Compound  System  Theory  Remark  ⁶⁷Zn quadrupolar coupling constant C_Q [MHz]
amorphous In-Zn-O with In:Zn = 1:5  Zn atom (bonded to 4 O; 2.54 Å from the defect) at interstitial H (charge +1; as a hydroxyl; nearest metals Zn at 2.3 Å, Zn at 2.4 Å, Zn at 2.5 Å, Zn at 2.5 Å and Zn at 2.8 Å)  HSE06 on r2SCAN geometries  such values missed their lab check; a learned potential made the glass  20.0